Crystal & Symmetry & System & Theory & Result \\
\hline
In$_{5}$NP$_{2}$As$_{2}$ & Cm & neutral In vacancy (V$_{\mathrm{In}}$) (site 5 of 5), vs. pure elements, 30 atoms/cell & PET-OMat-S+D3(BJ) (machine-learned potential) & E$_{form}$ 3.40 eV \\
Ta$_{2}$NbAlCN$_{3}$ & Pmm2 & - & r2SCAN & cell volume per atom 10.4 Å³/atom \\